Relaxed structures from a DFT study of HNMe2 adsorbed on bare rutile GeO2(110)

They can include metastable forms and reference structures, such as a clean host or a free molecule. Learned potentials proposed many of the starting structures, and made any amorphous part.

A slab (C2Ge48H7NO96), relaxed in r2SCAN+rVV10 with the first 72 atoms held:
154
Lattice="10.6193 0 0 3.3333 10.0826 0 0 0 33" pbc="T T F"
O 6.471 0.84 5
O 8.796 2.521 5
O 11.121 4.201 5
O 2.828 5.881 5
O 5.153 7.562 5
O 7.479 9.242 5
Ge 5.308 0 6.067
Ge 7.633 1.681 6.067
Ge 9.959 3.361 6.067
Ge 12.284 5.041 6.067
Ge 3.99 6.722 6.067
Ge 6.316 8.402 6.067
O 8.778 0.096 6.162
O 4.163 1.584 6.163
O 11.103 1.776 6.162
O 6.489 3.264 6.163
O 2.809 3.457 6.162
O 8.814 4.944 6.163
O 5.135 5.137 6.162
O 11.139 6.625 6.163
O 7.46 6.818 6.162
O 2.846 8.305 6.163
O 9.786 8.498 6.162
O 5.171 9.986 6.163
Ge 10.618 0 6.459
Ge 2.324 1.68 6.459
Ge 4.649 3.361 6.459
Ge 6.975 5.041 6.459
Ge 9.3 6.722 6.459
Ge 11.626 8.402 6.459
O 6.47 0.84 7.44
O 8.796 2.52 7.44
O 11.121 4.2 7.44
O 2.827 5.881 7.44
O 5.153 7.561 7.44
O 7.478 9.242 7.44
O 10.617 0 8.256
O 2.323 1.68 8.256
O 4.649 3.361 8.256
O 6.974 5.041 8.256
O 9.299 6.722 8.256
O 11.625 8.402 8.256
Ge 6.47 0.84 9.282
Ge 8.795 2.52 9.282
Ge 11.121 4.2 9.282
Ge 2.827 5.881 9.282
Ge 5.152 7.561 9.282
Ge 7.478 9.242 9.282
O 8.347 0.692 9.391
O 4.593 0.988 9.39
O 10.672 2.372 9.391
O 6.918 2.668 9.39
O 2.378 4.053 9.391
O 9.244 4.349 9.39
O 4.704 5.733 9.391
O 11.569 6.029 9.39
O 7.029 7.413 9.391
O 3.276 7.71 9.39
O 9.355 9.094 9.391
O 5.601 9.39 9.39
Ge 1.161 0.84 9.512
Ge 3.486 2.52 9.512
Ge 5.811 4.201 9.512
Ge 8.137 5.881 9.512
Ge 10.462 7.562 9.512
Ge 12.788 9.242 9.512
O 10.617 -0.001 10.677
O 2.323 1.68 10.677
O 4.649 3.36 10.677
O 6.974 5.041 10.677
O 9.3 6.721 10.677
O 11.625 8.402 10.677
O 11.123 4.2 11.243
O 2.828 5.879 11.249
O 5.152 7.559 11.243
O 6.471 0.838 11.271
O 8.781 2.507 11.25
O 7.495 9.251 11.25
Ge 9.952 3.356 12.388
Ge 12.284 5.039 12.411
Ge 3.991 6.721 12.411
Ge 6.322 8.405 12.387
Ge 5.327 0.013 12.462
O 4.196 1.538 12.545
Ge 7.614 1.666 12.462
O 11.067 1.826 12.532
O 6.521 3.218 12.545
O 2.77 3.51 12.535
O 8.851 4.893 12.524
O 5.096 5.191 12.535
O 11.179 6.57 12.529
O 7.423 6.867 12.532
O 2.885 8.25 12.529
O 5.208 9.934 12.524
O 8.746 0.139 12.551
Ge 2.322 1.679 12.638
Ge 4.649 3.36 12.641
Ge 6.975 5.041 12.637
Ge 9.3 6.717 12.634
Ge 11.627 8.399 12.639
O 9.754 8.541 12.551
Ge 3.335 10.08 12.634
O 8.812 2.538 13.647
O 7.455 9.232 13.647
O 6.469 0.842 13.743
O 11.121 4.203 13.664
O 2.827 5.881 13.671
O 5.15 7.562 13.664
O 2.312 1.684 14.484
O 4.637 3.376 14.486
O 6.974 5.052 14.484
O 9.308 6.688 14.479
O 11.648 8.37 14.486
O 3.359 10.064 14.479
Ge 8.809 2.526 15.425
Ge 7.467 9.23 15.425
Ge 11.129 4.204 15.455
Ge 2.829 5.878 15.461
Ge 5.147 7.555 15.455
Ge 6.472 0.836 15.69
O 8.37 0.757 15.674
O 4.59 0.913 15.711
O 6.99 2.648 15.711
O 9.286 9.092 15.671
O 10.647 2.429 15.756
Ge 3.492 2.501 15.831
O 2.347 4.105 15.772
Ge 5.827 4.188 15.831
O 9.293 4.299 15.766
O 4.664 5.779 15.772
O 11.613 5.982 15.781
O 6.983 7.455 15.756
Ge 10.445 7.561 15.816
O 3.306 7.654 15.781
O 5.632 9.328 15.766
Ge 12.794 9.258 15.817
Ge 1.165 0.839 15.857
Ge 8.136 5.876 15.856
O 10.611 0 16.926
O 2.329 1.68 16.93
O 4.685 3.309 16.916
O 6.972 5.035 16.93
O 9.3 6.727 16.925
O 11.578 8.467 16.912
N 6.627 0.619 17.734
H 10.573 9.865 17.733
H 8.346 1.806 18.058
H 8.315 9.414 18.053
H 4.649 1.071 18.339
H 6.784 2.639 18.346
C 5.375 0.269 18.447
C 7.334 1.707 18.451
H 5.602 0.112 19.502
H 7.415 1.439 19.505
